First-principles data

Compound, Symmetry, Theory, Dense-line contrast of the mask [%], Reticle-induced offset in best focus between two pitches [nm]
Zr3InC2, P63/mmc, "Meep, on r2SCAN", 96.0, 6.0
La-Ni-Ga compound La2Ni3Ga, R-3m, "Meep, on r2SCAN", 93.5, 12.2
InGaBi2, I-42d, "Meep, on r2SCAN", 92.9, 16.4
rubidium copper antimonide Rb2CuSb, Cmcm, "Meep, on r2SCAN+rVV10 with the gap of HSE06", 94.8, 14.2
η-Mo3Fe3N, Fd-3m, "Meep, on r2SCAN", 92.6, 10.9
lithium praseodymium germanide Li2Pr2Ge3, Cmcm, "Meep, on r2SCAN", 92.9, 12.7
Heusler Co2FeGe, -, "Meep, on r2SCAN", 97.0, 5.7
holmium tantalum carbide Ho2Ta2C3, C2/m, "Meep, on r2SCAN", 98.0, 5.5
Dy-Ga compound Dy3Ga4, Immm, "Meep, on r2SCAN", 92.2, 9.9
LaTb4S6, Cmcm, "Meep, on r2SCAN", 99.0, 6.7
barium gadolinium oxide BaGdO2, R-3m, "Meep, on r2SCAN", 99.9, 15.6
K2Cd3GeAs4, Ibam, "Meep, on r2SCAN with the gap of HSE06", 91.9, 11.8
indium molybdenum oxide InMoO4, Cmmm, "Meep, on r2SCAN with the gap of HSE06", 100, 8.6
Y-Au-Sn compound Y2Au2Sn, P42/mnm, "Meep, on r2SCAN", 95.6, 8.0
lanthanum nickel osmium oxide La2NiOsO6, R-3, "Meep, on r2SCAN with the gap of HSE06", 99.9, 14.5
Fe-Ir compound Fe5Ir3, Cmmm, "Meep, on r2SCAN", 93.6, 11.5
Mg-Ru compound Mg5Ru, C2/m, "Meep, on r2SCAN", 94.4, 18.9
manganese nickel phosphide Mn3NiP2, P-62m, "Meep, on r2SCAN", 96.6, 5.3
Fe-Ni compound Fe7Ni, Im-3m, "Meep, on r2SCAN", 94.2, 14.9
Y-Sc-Al compound YScAl, Cmcm, "Meep, on r2SCAN", 94.5, 10.0
ilmenite nickel titanate, R-3, "Meep, on r2SCAN with the gap of HSE06", 100, 14.2
Ti4Cu2O, Fd-3m, "Meep, on r2SCAN", 92.7, 12.3
Mg-Zr-Ga compound MgZr2Ga2, P4/mbm, "Meep, on r2SCAN", 93.6, 7.6
strontium cobalt boride SrCo2B2, I4/mmm, "Meep, on r2SCAN", 98.9, 5.9
La-Rh-Ga compound LaRhGa2, Cmmm, "Meep, on r2SCAN", 93.9, 7.9
Pr-Ni-Ga compound Pr4Ni3Ga, Pmm2, "Meep, on r2SCAN", 93.9, 13.3
Sr3CaPt, Cm, "Meep, on r2SCAN", 96.2, 14.6
Hf-Ru-Ga compound HfRuGa, P-62m, "Meep, on r2SCAN", 92.7, 9.3
La-Pt-In compound LaPt4In, F-43m, "Meep, on r2SCAN", 94.2, 7.5
cubic GdNiSb, -, "Meep, on r2SCAN with the gap of HSE06", 93.3, 7.3
cobalt aluminum silicide CoAl2Si2, C2/m, "Meep, on r2SCAN", 91.0, 12.2
calcium gallium silicide Ca3Ga2Si2, Immm, "Meep, on r2SCAN", 92.9, 11.1